crystal & space group & case & theory & remark & result \\
\hline
amorphous 1:1:2 indium-gallium-zinc oxide & - & O atom (bonded to 1 Ga and 2 Zn; 3.00 Å from the defect) at interstitial H (charge +1; as a hydroxyl; nearest metals In at 2.5 Å, Zn at 2.5 Å, Zn at 2.5 Å, Ga at 2.9 Å and In at 3.2 Å) & DFT (r2SCAN) & not checked against measurements; a learned potential made the glass; without the cell's charged background, about 0.2 eV higher per unit of positive charge; with the core hole its sign may differ & initial-state contribution to the O 1s binding energy shift from the average over O atoms in the defect-free film -0.41 eV; O 1s BE shift (initial state only, same atom, defective minus pristine) -0.11 eV \\
β-Si3N4(0001) with 6.0 NH2 and 6.0 NH per nm² & - & O atom (bonded to H and C; accepting an H bond from N, donating an H bond to O) of intact adsorbed hexafluoroacetylacetone (enol), coverage 0.67 per nm² & HSE06 ΔSCF on r²SCAN+rVV10 geometries & not checked against measurements; at best metastable, as a reacted form is lower & core-level O 1s binding-energy shift (relative to O bonded to H and C in gaseous Hhfac) -4.42 eV \\
process CH$_{2}$Br(g) + e⁻ → CHBr(g) + H⁺(g) + 2e⁻ & - & - & ωB97M-V//ωB97X-D3(BJ) & not checked against measurements; a ground state's spin is unsure & thermodynamic energy threshold E$_{thr}$ at 0 K 17.79 eV \\
(0001)-oriented LaF$_{3}$ surface & - & reaction La* + F* + SiCl4(g) → LaCl* + SiFCl3(g) at a top La atom (originally bonded to 9 F), 1.33 nm^2 surface supercell & RPBE//r²SCAN+rVV10 & not checked against measurements & energy of reaction for ligand uptake -0.39 eV \\
α-cristobalite SiO$_{2}$(101) with a single-silanol density of 4.9 nm⁻² & - & band of the symmetric C-H stretch of CH3 bonded to In (2 modes per cell) at the reacting site after the step O-H* + InMe3 → O-InMe2* + CH4, supercell cross-section 1.6 nm² & rev-vdW-DF2 & such values missed their lab check in r2SCAN+rVV10; the product may have lower forms & intensity-weighted mean harmonic frequency 2962 cm^-1 \\
clean W(110) & - & reaction [C4H7O]* + Ru(EtCp)2 → EtCp* + [C4H7O]Ru(EtCp)* (Ru(EtCp)2 = bis(ethylcyclopentadienyl)ruthenium) at a full inhibitor layer of butanal (bound by butanal → C4H7O* + ½ H2; 4.0 per nm²), 1.48 nm² supercell, gas pressure 10 Pa & transition-state theory on rev-vdW-DF2//r²SCAN+rVV10 & not checked against measurements; from a constrained structure, not a true saddle; the final products' energy is unknown; with estimated vibrations & log10(net TOF / s⁻¹) at 150 °C, without competing reactions -60.5; log10(net TOF / s⁻¹) at 250 °C, without competing reactions -49.3; log10(net TOF / s⁻¹) at 350 °C, without competing reactions -41.6 \\
gaseous HfCp(NMe2)2 & - & name: (cyclopentadienyl)bis(dimethylamido)hafnium & ωB97X-D3(BJ) & - & minimum Hf–C distance between central atom and ligand 2.460 angstrom; maximum centre-to-ligand Hf–C distance 2.555 angstrom; minimum Hf–N distance between central atom and ligand 2.049 angstrom; maximum centre-to-ligand Hf–N distance 2.059 angstrom; lowest value of ∠Cp_cent–Hf–N 116 deg; maximum Cp_cent–Hf–N angle 129 deg \\
monoclinic ZrO$_{2}$, space group P21/c & - & film constrained in plane to the (011) net of the polar phase, biaxially strained by -2%, in its own energetically favored orientation & r²SCAN+rVV10 & - & density (ρ) 5.726 g/cm3; effective phonon frequency of the polar modes 328 cm^-1 \\
atomic chlorine overlayer on the Si/Ti-terminated (131) surface of C54-phase TiSi$_{2}$ (a < b < c setting) & - & cell cross-section 1.11 nm^2 & r²SCAN+rVV10//rev-vdW-DF2 & not checked against measurements; the surface itself rearranges; at best metastable in rev-vdW-DF2; a forced packing, past saturation & mean energy of formation per adsorbate from Cl$_{2}$(g) at 11.8 per nm² -1.75 eV \\
sapphire (Al$_{2}$O$_{3}$) & - & point defect $\mathrm{Sb_{Al}}$, 1E20 defects/cm3 of charge -2, Sb relaxes away from the ideal site, phonon scattering by carriers not included & r²SCAN + T-matrix and Boltzmann transport & this method missed its lab check on dopants that give free carriers; the change in the bonds probably reaches beyond the atoms calculated & average defect scattering rate of 2 THz phonons from mass contrast alone 1.2 ns⁻¹; average defect scattering rate of 3 THz phonons from mass contrast alone 11 ns⁻¹; average defect scattering rate of 4 THz phonons from mass contrast alone 100 ns⁻¹; average defect scattering rate of 6 THz phonons from mass contrast alone 150 ns⁻¹; average defect scattering rate of 8 THz phonons from mass contrast alone 78 ns⁻¹; average defect scattering rate of 12 THz phonons from mass contrast alone 43 ns⁻¹ \\
pseudomorphic Zn film on the bare Ti-terminated TiN(111) surface & - & - & RPBE & the same calculation in r2SCAN+rVV10 missed its lab check on wetting; the slab's magnetism may be an artefact & incremental formation energy per atom of layer 1 vs. unstrained bulk metal (negative values indicate wetting) -0.74 eV; energy per atom to add ML 2, referenced to strain-free bulk metal -0.06 eV; energy per atom to add ML 3, referenced to strain-free bulk metal -0.01 eV; Δγ for the first monolayer, bulk-metal reference -1.53 J/m^2; E$_{b}$(1 ML) = (E$_{slab}$ + N E$_{atom}$ − E$_{ML}$/slab)/N 1.48 eV \\
Cu & Fm$\bar{3}$m, cubic & self-supporting film (orientation (100), thickness 1.43 nm), 8 monolayers & DFT (r2SCAN) & - & separation of atomic planes 1 and 2 from the top after relaxation 1.741 angstrom; separation of atomic planes 2 and 3 from the top after relaxation 1.805 angstrom; separation of atomic planes 3 and 4 from the top after relaxation 1.807 angstrom \\
fragmentation of adsorbed Mo(PF$_{3}$)$_{6}$ into Mo(PF$_{3}$)$_{5}$ and PF$_{3}$ adspecies on Si-terminated Mo$_{3}$Si(110) & - & - & rev-vdW-DF2 & this method missed its lab check & E$_{a}$ from the adsorbed reactant 1.34 eV; transition-state energy relative to the gas-phase reactant 0.86 eV \\
gaseous TaO(OMe)2 & - & name: dimethoxooxotantalum & B2GP-PLYP-D3(BJ)//ωB97X-D3(BJ) & not checked against measurements & vertical IE 7.61 eV; adiabatic ionization energy 7.12 eV; EA_vert 0.87 eV; electron affinity E(optimized neutral) − E(optimized anion) 1.00 eV; VDE (anion) 1.10 eV \\
N dangling bond (backed by two Si) near the interface of nitrided SiO2 on Si0.75Ge0.25(110) strained to Si & - & 0.3 Å into the amorphous SiO2 from interface 2, total charge 0, reaction: N• + H2 → N-H + H & LC-ωPBE + transition-state theory with a kT/h prefactor & one path at one site in one model; the released atom ends up bonded, not free; not checked against measurements & log10 of the ZPE-corrected reverse rate constant in s⁻¹ at 125 °C -5.6; log10 of the ZPE-corrected reverse rate constant in s⁻¹ at 400 °C 2.2 \\
aqueous oxidation of the Si-Si bond of SiH2-SiH2 in the ring SiH2(SiH2)3 (a cluster model of amorphous silicon) by HO2⁻ & - & stepwise oxidative pathway, 1 M etchant, 3 added explicit waters & ωB97M-V/SMD//B3LYP-D4 & this method missed its lab check & electronic energy ΔE of the product complex referenced to the free reactants -593.6 kJ mol⁻¹ \\
WN & Pm-3m & Li on W's site, rich limits set by the pure elements or spontaneous vacancies, ignoring other compounds & optB86b-vdW on r²SCAN geometries & not checked against measurements & heat of solution of bulk lithium at the W-rich limit 1.60 eV; heat of solution of bulk lithium at the N-rich limit 0.52 eV \\
Si & Fd$\bar{3}$m, cubic & PKA on the Si sublattice, struck atom bonded to 4 Si, 15.7 eV transferred, single event, 144 atoms per cell, 0 K, initial momentum along [0.03 -1 0.37], 43° off the direction to a bonded atom, Si lying 4.3 Å downrange at a lateral offset of 1.2 Å & RPBE on r²SCAN geometries & not checked against measurements & trajectory's peak potential energy above that of the defect-free crystal 12.21 eV \\
an O vacancy near the interface of amorphous HfO2 on amorphous SiO2 & - & 2.7 Å into the amorphous HfO2 from interface 1, at a site bonded to 3 Hf & hybrid DFT (HSE06) & one site in one model & M$_{tot}$ (spin) for charge state +2 0.00 μB; shortest Hf-Hf distance across the vacancy in charge state +2 3.72 angstrom \\
EI fragmentation MoCl(OH) + e⁻ → [OH]⁺ + MoCl + 2e⁻ (gas phase) & - & - & ωB97M-V//ωB97X-D3(BJ) & not checked against measurements & thermodynamic energy threshold E$_{thr}$ at 0 K 17.01 eV \\
bare GaN(10-10) & - & C atom (in CH3In; bonded to 3 H and In) of reacted InMe3 (split into CH3In (on Ga and N), CH3 (on N) and CH3 (on Ga)), coverage 1.01 per nm² & PBEsol ΔSCF on r²SCAN+rVV10 geometries & not checked against measurements; other products may be lower & C 1s CLS (ref.: C bonded to 3 H and In in InMe3 gas) -0.41 eV \\
anatase TiO2 & I41/amd & N on O's site next to interstitial H, charge +1, spin 1/2, about Cs symmetry, nucleus: H with 1 N at 1.03 Å, part of the defect, 1.03 Å from the atom with the most spin & r²SCAN on HSE06 geometries & this charge is never the stable one & isotropic hyperfine constant a of the ¹H nucleus -53.6 MHz; electron–nuclear dipolar coupling A$_{dip}$ of ¹H (A∥ = A$_{iso}$ + 2A_dip) 26.0 MHz; atomic spin population (Voronoi partitioning) 0.048 electrons \\
the reaction CCH2CH2C* + O* → CCH2CHC* + OH* on Ir(211) & - & - & RPBE//rev-vdW-DF2 & - & E$_{act}$ vs. separately adsorbed reactants 1.46 eV \\
rutile TiO2 with 1 Mg for Ti and 1 O vacancy in 8 formula units & - & lowest arrangement found, (101) film clamped to the lattice of RuO2, space group P1, the ideal rutile cell's axes & r²SCAN+rVV10 & not checked against measurements; for one orientation of the dopants; undoped rutile TiO2 comes out much too soft; includes local shifts around the defects & average polar displacement of Ti along a 0.002 angstrom; site-averaged Ti polar displacement δ$_{b}$ 0.002 angstrom; average polar displacement of Ti along c 0.087 angstrom; ionic contribution to the polarization based on formal charges 14.4 μC/cm² \\
CpH adsorbed on Si-terminated TiSi(210) (axes b < c < a) & - & - & r²SCAN+rVV10//rev-vdW-DF2 & the same calculation in rev-vdW-DF2 missed its lab check on binding energies & G$_{ads}$ (harmonic), 10 Pa, 200 °C 0.35 eV; G$_{ads}$ (harmonic), 10 Pa, 300 °C 0.63 eV; G$_{ads}$ (harmonic), 10 Pa, 400 °C 0.90 eV \\
a-InGaZnO$_{4}$ (low density, 5.53 g/cc) & - & In atom (bonded to 6 O at 2.10 to 2.30 Å), defect-free, melt-quenched sample 4 & r²SCAN with semicore states & such values missed their lab check, which had only other elements; a learned potential made the glass & C_Q(¹¹⁵In) 216 MHz \\
a single Ru adatom at a B step (with a triangular microfacet) of Rh(111) & - & - & r²SCAN+rVV10 & this method missed its lab check on barriers; the adatom is metastable, as it's lower once it enters or rearranges the surface; the program warned about an electronic state; functionals disagree on its spin; the slab's magnetism may be an artefact & step-descent barrier by hopping, from the upper step edge 0.472 eV; descent saddle-point energy for the exchange mechanism, relative to the upper-edge adsorption site 0.061 eV; additional step-edge barrier for exchange descent, taken as descent saddle energy minus terrace saddle energy 0.140 eV \\
hydroxylated monoclinic HfO$_{2}$($\bar{1}$11) surface with terminal and bridging OH densities of 2.3 and 2.3 nm⁻², respectively & - & reaction O-H* + Zr(NMe2)4 → O-Zr(NMe2)3* + HNMe2 (first ligand exchange), periodic surface cell, 1.31 nm² & RPBE//r²SCAN+rVV10 & not checked against measurements & E$_{ads}$ before reaction (negative = bound) 0.83 eV; energy of the separated products relative to the separated reactants -0.91 eV; energy of the adsorbed products relative to the separated reactants, before desorption 0.39 eV \\
gaseous HfCl2Br & - & name: bromodichlorohafnium & ωB97M-V//ωB97X-D3(BJ) & - & weight of Hf-centered 5d orbitals in the relaxed anion's excess-electron orbital 53 %; weight of Hf-centered 6s orbitals in the relaxed anion's excess-electron orbital 40 %; contribution from outside the free atoms' occupied shells to the extra electron's orbital in the optimised anion 6 %; root-mean-square radius of the excess electron's orbital at the optimized anion geometry 2.0 angstrom \\
scission of surface-bound CH$_{3}$C(CH)(O)C(CH)CH$_{2}$ into surface-bound CH$_{3}$C(O)C(CH)CH$_{2}$ and CH on Ru(10$\bar{1}$1) & - & - & harmonic transition-state theory on r²SCAN+rVV10//rev-vdW-DF2 & the same calculation in rev-vdW-DF2 missed its lab check on barriers & log10 of the forward rate coefficient in s⁻¹ at 200 °C 8.3; log10 of the forward rate coefficient in s⁻¹ at 300 °C 9.2; log10 of the forward rate coefficient in s⁻¹ at 400 °C 9.9; log10 of the reverse rate constant in s⁻¹ at 300 °C, per site at unit coverages -6.1 \\
InP & - & point defect $\mathrm{Pb_{In}}$, charge +1, defect conc. 1E20 cm-3, w/o free-carrier scattering & r²SCAN + T-matrix and Boltzmann transport & this method missed its lab check on dopants that give free carriers & average defect scattering rate of 0.5 THz phonons from mass contrast alone 0.037 ns⁻¹; average defect scattering rate of 1 THz phonons from mass contrast alone 1.2 ns⁻¹; average defect scattering rate of 1.5 THz phonons from mass contrast alone 34 ns⁻¹; average defect scattering rate of 2 THz phonons from mass contrast alone 24 ns⁻¹; average defect scattering rate of 3 THz phonons from mass contrast alone 14 ns⁻¹ \\
Al$_{7}$BN$_{8}$ & Cm, monoclinic & point defect $\mathrm{Zn_{i}}$, ordered alloy & DFT (r2SCAN) & the guest may have taken a host atom's site & d$_{NN}$(Zn–N) at q = +1 1.92 angstrom \\